Simulation summary

| Formula | Symmetry | Case | Theory | Remark | Result |
|---|---|---|---|---|---|
| quartz (SiO$_{2}$) | P3$_{2}$21 | chromium-on-silicon substitution, charge -1, spin 3/2, about C2 symmetry, nucleus: Cr with 4 O at 1.83 to 1.85 Å, part of the defect and with the most spin | PBEsol on HSE06 geometries | transition-metal guests' couplings missed their lab check; the orbital term is left out, and may be large | isotropic component of the chromium-53 hyperfine tensor 23.6 MHz; b(⁵³Cr) (hyperfine convention A∥ = a$_{iso}$ + 2b) 4.61 MHz |
| bare Ru(0001) | - | reaction [C4H7O]* + Ru(chd)(CO)3 → [C4H7O]Ru(chd)(CO)2* + CO (Ru(chd)(CO)3 = tricarbonyl(1,3-cyclohexadiene)ruthenium) at a full inhibitor layer of butanal (bound by butanal → C4H7O* + ½ H2; 3.8 per nm²), less one molecule per cell,, 1.57 nm² cell | rev-vdW-DF2//r²SCAN+rVV10 | not checked against measurements; the top may be a constrained point on the way into the layer | apparent activation energy relative to the separated reactants 0.27 eV |
| reaction CCHCHCHCC* + O* → CCCHCHCC* + OH* on the Mo(111) surface | - | - | rev-vdW-DF2 | not checked against measurements | ΔE$_{rxn}$ (species adsorbed separately) 0.12 eV |
| hydroxylated monoclinic HfO2(-111), with 2.3 terminal OH and 2.3 bridging OH per nm² | - | C atom (bonded to 3 H and C) of intact adsorbed BuPO3H2, coverage 0.76 per nm² | r²SCAN on r²SCAN+rVV10 geometries | at best metastable, as a reacted form is lower | Bader atomic charge q(C) in the electronic ground state 0.04 e; final-state partial charge on C from Bader analysis, including the charge of the core hole -1.08 e; change in adsorbate Bader electron population from the ground state to the core-hole state (overestimates electron transfer) 0.06 |
| gaseous AuCl3 | - | name: gold trichloride | ωB97M-V//ωB97X-D3(BJ) | - | Cl 3p weight in the excess-electron MO of the relaxed anion 60 %; Au 5d weight in the excess-electron MO of the relaxed anion 31 %; Au 6s weight in the excess-electron MO of the relaxed anion 6 %; RMS radius of the excess-electron orbital in the relaxed anion 2.1 angstrom |
| NF$_{3}$ on the fully Si–H terminated Si(111) surface | - | molecular adsorption, coverage 0.87 nm⁻² | r²SCAN+rVV10 | at best metastable, as a reacted form is lower in r2SCAN+rVV10 | net atoms-in-molecules (Bader) charge on the adsorbate -0.02 e; adsorption-induced vacuum level shift 0.06 eV |
| unsupported (001) nanosheet comprising 4 cationic layers of orthorhombic Pca21-Hf$_{0.5}$Zr$_{0.5}$O$_{2}$ | - | polar direction c, Hf/Zr/Hf/Zr plane sequence, 1×2 slab cell, O²⁻ addition (positive face) and removal (negative face), 1 of each per 53 Å² cell | LDA on r²SCAN+rVV10 geometries | not checked against measurements; it may have no barrier to the lower form; rough, as the bare film leaves this phase; only metastable | energy change ΔE on adding charges to the faces of the bare film, per pair (negative if exothermic) 2.341 eV |
| gaseous Ir(EtCp)2 | - | name: bis(ethylcyclopentadienyl)iridium | ωB97M-V//ωB97X-D3(BJ) | not checked against measurements | IE_v 4.52 eV; adiabatic IE 3.79 eV; adiabatic electron affinity (EA_a) 0.46 eV; VDE of the anion 1.40 eV |
| gas-phase reaction Rh(Me-amd)(CO)2 + NH3 → Rh(NH2)(CO)2 + HMe-amd | - | Me-amd: N,N'-dimethylacetamidinato | PBE0-D3(BJ) | - | magnitude of the imaginary frequency at the transition state 998 cm-1; breaking N-H bond length in the transition state 1.266 angstrom; breaking Rh-N bond length in the transition state 3.254 angstrom; interatomic distance between nitrogen and hydrogen in the transition state, for the bond that forms 1.282 angstrom; interatomic distance between rhodium and nitrogen in the transition state, for the bond that forms 2.087 angstrom |
| InGaZnO$_{4}$ (amorphous, low density, 5.24 g/cm³) | - | O atom (bonded to 2 In and 2 Zn at 2.00 to 2.18 Å), defect-free, melt-quenched sample 8 | DFT-r2SCAN | such values missed their lab check; a learned potential made the glass | C_Q (e²qQ/h) of ¹⁷O -2.52 MHz; asymmetry η$_{Q}$ of the quadrupole coupling tensor 0.46 |
| hydrogen interstitial defect in a-Ga-Zn-O, Ga/Zn = 1/5 | - | averaged across sites | DFT-HSE06 | a learned potential made the glass; probably too shallow; leaves out levels buried in the valence band, so may be too shallow | E$_{KS}$ − E$_{CBM}$ for the occupied H level, q = -1 -2.06 eV |
| unsupported (001) nanosheet comprising 8 cationic layers of orthorhombic Pca21-ZrO$_{2}$ | - | spontaneous polarization along c, (1×2) supercell, 1 O²⁻/53 Å² shifted from the − face to the + face | r²SCAN+rVV10 | not checked against measurements | ECN of cation layer 1 from the P+ surface 4.8; ECN of cation layer 2 from the P+ surface 6.6; ECN of cation layer 3 from the P+ surface 6.8; ECN of cation layer 4 from the P+ surface 6.8; ECN of cation layer 5 from the P+ surface 6.8; ECN of cation layer 6 from the P+ surface 6.7 |
| W | Im$\bar{3}$m | suspended (100)-oriented film, 1.11 nm in thickness,, 7 ML thick | RPBE on rescaled r²SCAN geometries | the relaxation wasn't fully converged; functionals differ widely on its moments | density of states at the Fermi level 0.994 states/(eV atom) |
| reaction TaNI* + H* → TaN* + HI* on N-terminated ε-TaN(10-11) | - | - | rev-vdW-DF2 | this method missed its lab check; only an estimate, as no saddle converged | activation barrier from reactants adsorbed at infinite separation 2.65 eV |
| wurtzite GaN | P6$_{3}$mc | manganese-on-gallium substitution | DFT-r2SCAN | - | unpaired-spin count for q = +2 2; unpaired-spin count for q = +1 3; unpaired-spin count for q = 0 4; unpaired-spin count for q = -1 5; m$_{loc}$(Mn), q = +2, PAW-sphere projection 1.98 μB; m$_{loc}$(Mn), q = +1, PAW-sphere projection 2.86 μB |
| amorphous In-Ga-Zn oxide (In:Ga:Zn = 4:1:1) | - | O atom (bonded to 3 In and 1 Zn at 1.97 to 2.28 Å), defect-free, quenched sample 4 | HSE06 on r²SCAN geometries | such values missed their lab check; a learned potential made the glass | C_Q (e²qQ/h) of ¹⁷O 1.56 MHz |
| amorphous multicomponent oxide with In, Ga and Zn cations in a mole ratio of 3:1:1 | - | H atom (of a hydroxyl; nearest O at 0.968 and 2.37 Å; its O has In at 2.14 Å (which has 6 O), In at 2.17 Å (6 O)) at interstitial H (charge -1; as a hydroxyl; nearest metals In at 2.7 Å, In at 2.8 Å, In at 2.9 Å, Ga at 2.9 Å and Zn at 3.1 Å) | DFT-r2SCAN | such values missed their lab check, which had only other elements; a learned potential made the glass; it may ionize in a larger cell; metals trap two of the electrons, and in HSE06 such forms are almost never as stable as charge +1; includes a lasting rearrangement of the glass | electric quadrupole coupling constant C_Q of the ²H nucleus 0.294 MHz; asymmetry η$_{Q}$ of the quadrupole coupling tensor 0.04 |
| bare Ir(111) | - | F atom (in F5Mo; bonded to Mo, and to Ir of the surface; one of 2 alike) of the adsorbed product of the step MoF6 → MoF5* + F*, coverage 0.98 per nm² | PBEsol ΔSCF on r²SCAN+rVV10 geometries | not checked against measurements; the product may have lower forms | F 1s core-electron binding energy shift (ΔCEBE) relative to F bound to Mo in an isolated MoF$_{6}$ molecule once the adsorbate-free substrate's work function is added -4.29 eV |
| amorphous Y2Si2O7 | - | reaction Y-O + H2O → Y-OH + H-O of one molecule with one Y-O bond, at one 2.32 Å bond picked for a low transition state, with the attacked Y bonded to 8 O, and the leaving O to 1 Si and 2 Y at angles of 100° and 163° to the bond | r²SCAN on r²SCAN+rVV10 geometries | the same calculation in r2SCAN+rVV10 missed its lab check on reaction energies; a learned potential made the glass; other bonds change too; the search is unsure in glasses with a metal; the attacked bond doesn't fully break | overall reaction energy from the free gas molecule and guest-free glass to the product (negative if downhill) -1.26 eV |
| elementary step SiFN(CH$_{3}$)$_{2}$* → N(CH$_{3}$)$_{2}$* + SiF* on Si-terminated IrSi(011) (b < a < c setting) | - | - | optB88-vdW//rev-vdW-DF2 | not checked against measurements | ΔE$_{rxn}$ (species adsorbed separately) 0.74 eV |
| gas-phase dissociative ionization e⁻ + SnCl(NMe2) → Sn(NMe2) + Cl⁺ + 2 e⁻ | - | - | CCSD(T)//ωB97X-D3(BJ) | not checked against measurements | 0 K thermochemical limit for the reaction 17.01 eV |
| polar orthorhombic (Pca21) ZrO2 with Sr on 6.25% of the cation sites and compensating vacancies on 3.12% of the O sites | - | stress-free, one quasi-random Zr30Sr2O62 cell | DFT-HSE06 | not checked against measurements | calculated E$_{gap}$ (counting any defect levels) 5.10 eV |
| 4H-SiC (P63mc) with Bi on 6.25% of the C sites (3.0×10²¹ cm⁻³) | - | periodic array of neutral dopants, site beside 4 Si (hexagonal), at the undoped r2SCAN lattice, site symmetry 3m, no spin-orbit coupling | LAK on r²SCAN geometries | not checked against measurements; another form is close in energy, and other methods may prefer it; the valence band edge is ill-defined | calculated mean energy of the minority-spin Bi p level in the gap (above the valence band edge) 0.63 eV; calculated bottom of the minority-spin Bi p level in the gap (above the valence band edge) 0.070 eV; calculated top of the minority-spin Bi p level in the gap (above the valence band edge) 1.23 eV; filling of the minority-spin Bi p level in the gap 100 %; share on Bi of the minority-spin Bi p level in the gap 36 % |
| sphalerite-structure AlN:(Mg,Mo) with 25 at.% Mg and 8.33 at.% Mo relative to all cations | - | zero stress, one Al$_{32}$Mg$_{12}$Mo$_{4}$N$_{48}$ special quasirandom structure (SQS) | r²SCAN+rVV10 | - | average AIM (Bader) charge of Al 2.48 e; average AIM (Bader) charge of Mg 1.69 e; average AIM (Bader) charge of Mo 2.25 e; average AIM (Bader) charge of N -2.27 e |
| gas-phase ion-pair formation e⁻ + SiMe(SH) → SiMe⁺ + SH⁻ + e⁻ | - | - | r²SCAN-D4//ωB97X-D3(BJ) | not checked against measurements | 0 K thermochemical limit for the reaction 8.72 eV |
| Zn in place of one Mo atom 1.7 Å below the Si-terminated hexagonal MoSi2(10-11) surface | - | Zn relaxes off the site | RPBE on rescaled rev-vdW-DF2 geometries | the same calculation in rev-vdW-DF2 missed its lab check on pure metals | E$_{f}$(Zn_Mo) with respect to solid Zn and Mo 1.88 eV; segregation energy relative to the equivalent site 4.6 Å below the surface (negative if this site is favored) -1.45 eV |
| rutile TiO$_{2}$ | - | carbon-on-titanium substitution | DD-RSH-CAM | - | highest stable charge state 4 e; lower end of the stable charge-state range 0.00 e |
| the reaction Ni(acac)2* + H* → Ni(acac)* + Hacac* on Si-terminated NiSi2(111) | - | Hacac: acetylacetone (enol), acac: acetylacetonate | r²SCAN+rVV10//rev-vdW-DF2 | the same calculation in rev-vdW-DF2 missed its lab check; the path may rise further; only an estimate, as no saddle converged | activation barrier from reactants adsorbed at infinite separation 1.13 eV |
| gaseous LaMe3 | - | name: trimethyllanthanum | PBE0-D3(BJ)//ωB97X-D3(BJ) | not checked against measurements | IE_v 7.85 eV; adiabatic IE 7.22 eV; vertical electron affinity EA_v 0.67 eV; adiabatic electron affinity (EA_a) 0.69 eV; VDE of the anion 0.77 eV |
| clean (0001)-oriented α-Al$_{2}$O$_{3}$ surface | - | O atom (bonded to C, and to Al of the surface; one of 2 alike) of intact adsorbed CoCp(CO)2, adsorbate coverage of 0.73 per nm² | HSE06 ΔSCF on r²SCAN+rVV10 geometries | not checked against measurements; less sure, as electrons probably drifted into a level that the hole pulls down | core-level O 1s binding-energy shift (relative to O bonded to C in gaseous CoCp(CO)2) 0.74 eV |
| β-Si3N4(0001) with 6.0 NH2 and 6.0 NH per nm² | - | etch step (*N)2(*NH)SnF + HF(g) + H2O(g) → (*N)2SnF2···*NH2 + H2O(g) (HF adding across the Sn-N back bond (to *NH), with H2O as the proton's relay; Sn in place of the reacting Si atom), 1.50 nm² cell | r²SCAN+rVV10 | - | top of the slab's occupied states relative to vacuum at the end of the step, with any evolved gas removed -4.70 eV; lowest unoccupied orbital energy ε$_{LUMO}$ of the slab relative to E$_{vac}$ (post-step, any volatile product removed) -1.01 eV; Δμ$_{⊥}$ per cell (outward positive, post-step minus pre-step surface, any gas product gone) -0.13 e Å |
| reaction Co(Me-amd)2(g) → Co(s) + 2 CH3NCNCH3(g) + C2H4(g) + H2(g) | - | Me-amd: N,N'-dimethylacetamidinate | ωB97M(2) with measured sublimation enthalpies | the same calculation in ωB97M-V missed its lab check | enthalpy change of the reaction at 298 K 2.64 eV |